First-principles data

crystal  symmetry  system  functional  remark  result
reaction 1/2 [RhCl(PF3)2]2(g) + 1/2 chd(g) → Rh(s) + 1/2 C6H6(g) + 2 PF3(g) + HCl(g)  -  chd: 1,3-cyclohexadiene  optB88-vdW//rev-vdW-DF2  this method missed its lab check, putting depositions too far uphill  electronic reaction energy 1.02 eV; reaction free energy with each gas at 1 bar (200 °C) -1.03 eV; reaction free energy with each gas at 1 bar (300 °C) -1.40 eV; reaction free energy with each gas at 1 bar (400 °C) -1.77 eV
Al0.67Sc0.33N (wurtzite), Zn content 4.17% and Si content 4.17% of cation sites  -  relaxed lattice parameters and positions (zero stress), one Al28Sc16Si2Zn2N48 SQS, no configurational averaging  DFT-r2SCAN  -  static permittivity perpendicular to c (at fixed strain) 9.66; static permittivity along c (at fixed strain) 13.18
gas-phase dissociation SeMe(NHMe) → SeMe + NHMe  -  -  r2SCAN-D4//ωB97X-D3(BJ)  not checked against measurements  bond dissociation energy at 0 K 2.03 eV
Mo  Im-3m  interstitial F, most stable site, F next to 4 Mo, F taken from F2 gas  DFT-r2SCAN  not checked against measurements  solution energy (without zero-point energy) 1.43 eV; solution energy (with zero-point energy) 1.49 eV
reaction 17 CuAl2(s) + Cu(acac)2(g) → 4/3 Al2O3(s) + 10/3 Al4C3(s) + 18 CuAl(s) + 7 H2(g)  -  acac: acetylacetonate  r2SCAN+rVV10//rev-vdW-DF2  this method missed its lab check, putting depositions too far uphill  electronic reaction energy -19.80 eV; reaction free energy with each gas at 1 bar (200 °C) -23.02 eV; reaction free energy with each gas at 1 bar (300 °C) -23.34 eV; reaction free energy with each gas at 1 bar (400 °C) -23.66 eV
decomposition of adsorbed CH2NC to adsorbed CH2 and adsorbed CN on the W(110) surface  -  -  harmonic transition-state theory on rev-vdW-DF2  this method missed its lab check on barriers  log10 of the forward rate constant in s⁻¹ (200 °C) 8.0; log10 of the forward rate constant in s⁻¹ (300 °C) 8.9; log10 of the forward rate constant in s⁻¹ (400 °C) 9.6; log10 of the backward rate constant in s⁻¹ (300 °C, per site at unit coverages) -4.8
Al-terminated θ-CuAl2(100) under a thin melt-quenched SiO2 layer  -  capping layer with 39 atoms per nm², sample mean (N = 2), cut leaving 1.09 Å from the top plane to the (Al) plane just below, surface cell A = 115 Å²  DFT-r2SCAN  not checked against measurements; a learned potential made the layer; the bare face reconstructs in this cell  fraction of reflected electrons that keep their in-plane wavevector 0.39; fraction of electrons reflected into another band 0.48
reaction RuCp2(g) + 10 HCOOH(g) → Ru(s) + 20 CO(g) + 15 H2(g)  -  -  ωB97M-V with measured sublimation enthalpies  this method missed its lab check  reaction enthalpy at 298 K 14.69 eV
Al3Sc  Pm-3m  B trapped at a vacancy of Al, B next to 4 Al and 4 Sc  PBEsol on rescaled r2SCAN geometries  not checked against measurements  binding energy of interstitial B to the vacancy (positive if they attract, without zero-point energy) 0.87 eV; binding energy of interstitial B to the vacancy (positive if they attract, with zero-point energy from r2SCAN) 0.95 eV
amorphous Si3N4 with 4.3 NH2 and 4.3 NH per nm²  -  reaction Ru(tmm)(CO)3 → Ru(tmm)(CO)2* + CO (Ru(tmm)(CO)3 = tricarbonyl(trimethylenemethane)ruthenium), 1.16 nm² cell  optB88-vdW//r2SCAN+rVV10  not checked against measurements; its edge-sharing tetrahedra may be unusually reactive; one patch of a glass that a learned potential made; the slab has a lower form  reaction energy (from the separated reactants to the adsorbed products) 0.00 eV; reaction energy (from the separated reactants to the separated products) 0.27 eV; desorption energy of the gaseous product 0.27 eV
Cl-terminated Si(001)-(2×1)  -  band of the Ge-Si stretch of Si bonded to three Cl and Ge (mixed with the skeletal bend at Si bonded to three Cl and Ge; symmetric Si-Cl stretch of Cl bonded to Si; one mode per cell) at the reacting site after the step SiCl2(g) + Cl* → SiCl3* (at a surface Ge atom next to Ge), lateral cell size 2.4 nm²  DFT-PBEsol  the product may have lower forms  mean length of the stretching bonds 2.395 Å
Al(C2H5)2Br on Al-terminated γ-TiAl(110)  -  -  rev-vdW-DF2  some starts fell apart, so it may be short-lived  C-C bond length within the adsorbate 1.53 Å
hydroxylated β-Ga2O3(010) with a terminal-OH coverage of 5.8 per nm² and a bridging-OH coverage of 5.8 per nm²  -  reaction O-GaMe2* → O-Ga(CH2)* + CH4 (hydrogen transfer between ligands; following O-H* + GaMe3 → O-GaMe2* + CH4; the grafted Ga is bonded to one O and one OH of the surface), 1.37 nm² slab cell  RPBE//r2SCAN+rVV10  not checked against measurements; other bonds change too  reaction energy (to the separated products) -0.32 eV; reaction energy (to the adsorbed products, before desorption) -0.27 eV; desorption energy of the gaseous product -0.06 eV
gas-phase dissociation nPrSH → C2H5 + CH2SH  -  parent molecule: 1-propanethiol  CCSD(T)//ωB97X-D3(BJ)  not checked against measurements  bond dissociation energy at 0 K 3.50 eV
amorphous oxide with a metal composition of In:Ga:Zn = 1:1:4  -  O atom (bonded to 1 Ga and 2 Zn; 3.74 Å from the defect) at interstitial H (charge +1; as a hydroxyl; nearest metals Ga at 2.5 Å, Zn at 2.5 Å, Zn at 2.6 Å, Zn at 2.7 Å and In at 2.8 Å)  LAK on r2SCAN geometries  such values missed their lab check; a learned potential made the glass  quadrupole coupling C_Q of ¹⁷O 4.73 MHz
substrate-free SnO2 film (tetragonal rutile, P42/mnm) with (101) orientation and 6 layers of cations  -  1 HCl adsorbed on each surface per 27 Å² cell  r2SCAN+rVV10  not checked against measurements  spacing between cation layers 1 and 2 (counted from the surface, mean of both faces) 2.636 Å; spacing between cation layers 2 and 3 (counted from the surface, mean of both faces) 2.659 Å; spacing between cation layers 3 and 4 (counted from the surface, mean of both faces) 2.651 Å
an O vacancy in amorphous In-Zn oxide (In:Zn = 1:3)  -  Fermi level at the conduction band minimum, against ½O2  DFT-HSE06  a learned potential made the glass; not checked against measurements  standard deviation over sites of the formation energy (charge +2) 0.63 eV
the reaction Co(Cp)* + H* → Co* + CpH* on Si-terminated CoSi2(111)  -  -  optB88-vdW//rev-vdW-DF2  this method puts whole depositions too far uphill  reaction energy (each species adsorbed separately) 0.96 eV
SH⁺ + CH2CH2SH + 2e⁻ fragmentation channel of gas-phase HSCH2CH2SH under electron impact  -  parent molecule: 1,2-ethanedithiol  CCSD(T)//ωB97X-D3(BJ)  not checked against measurements  thermochemical threshold energy at 0 K 13.45 eV
Si-terminated TaSi2(10-12) with one Ta atom 4.2 Å below the surface replaced by Ga  -  -  rev-vdW-DF2  -  height of Ga above the clean surface's top atoms -3.92 Å; displacement of Ga from the lattice site 0.52 Å; distance from Ga to the nearest Si 2.55 Å; distance from Ga to the nearest Ta 2.81 Å; Bader charge of Ga 0.20 e; largest displacement of a host atom 0.30 Å
reactant complex of the gas-phase oxidative addition Ir(EtCp) + H2O → IrH(EtCp)(OH)  -  triplet state  PW6B95-D3(BJ)//ωB97X-D3(BJ)  not checked against measurements; strong spin-orbit coupling is left out  enthalpy at 298 K relative to the separated reactants -82.1 kJ/mol
scandium-doped wurtzite GaN (16.7% of cation sites)  -  (0001) growth plane, +3% biaxial strain, one quasi-random Ga40Sc8N48 simulation cell, free of domain walls  DFT-r2SCAN  not checked against measurements  elastic constant C11 276 GPa; elastic constant C12 101 GPa; elastic constant C13 99 GPa; elastic constant C33 249 GPa; elastic constant C44 94 GPa
cubic Y2O3  Ia-3  interstitial W  DD-RSH-CAM  -  distance from the W atom to its nearest neighbour, O (charge +6) 1.89 Å; distance from the W atom to its nearest neighbour, O (charge +5) 1.88 Å; distance from the W atom to its nearest neighbour, O (charge +4) 2.00 Å; distance from the W atom to its nearest neighbour, O (charge +3) 2.11 Å; distance from the W atom to its nearest neighbour, O (charge +2) 2.15 Å; distance from the W atom to its nearest neighbour, O (charge +1) 2.23 Å
surface reaction SiBr2Cl2(a) → SiBr2Cl(a) + Cl(a) on the Si termination of hexagonal MoSi2(10-11)  -  -  harmonic transition-state theory on optB88-vdW//rev-vdW-DF2  the same calculation in rev-vdW-DF2 missed its lab check on barriers; the surface itself rearranges  log10 of the backward rate constant in s⁻¹ (300 °C, per site at unit coverages) -1.7